| Compound | System | Functional | Remark | ⁶⁷Zn NMR quadrupolar coupling parameter C_Q [MHz] |
|---|---|---|---|---|
| underdense amorphous InGaZnO4 of density 5.53 g/cm³ | Zn atom (bonded to 4 O at 1.89 to 2.27 Å), defect-free, quenched sample 6 | r²SCAN with semicore states | such values missed their lab check; a learned potential made the glass | 47.0 |